an adlayer of CO on Ru(0001), 1.02 nm² cell by r2SCAN+rVV10//rev-vdW-DF2 -> average E_ads at 1.0 adsorbates/nm², negative for exothermic adsorption -2.22 eV, average E_ads at 3.9 adsorbates/nm², negative for exothermic adsorption -2.20 eV, average E_ads at 5.9 adsorbates/nm², negative for exothermic adsorption -2.16 eV, average E_ads at 7.9 adsorbates/nm², negative for exothermic adsorption -2.12 eV, average E_ads at 9.8 adsorbates/nm², negative for exothermic adsorption -2.07 eV, average E_ads at 11.8 adsorbates/nm², negative for exothermic adsorption -2.03 eV
EtCp-covered Ir(211), surface cell area 1.09 nm² by RPBE//rev-vdW-DF2 (remark: not checked against measurements) -> average formation energy per adsorbate at a coverage of 0.9 nm⁻², relative to gas-phase CH4 and H2 6.50 eV, average formation energy per adsorbate at a coverage of 1.8 nm⁻², relative to gas-phase CH4 and H2 6.69 eV, average formation energy per adsorbate at a coverage of 2.7 nm⁻², relative to gas-phase CH4 and H2 7.10 eV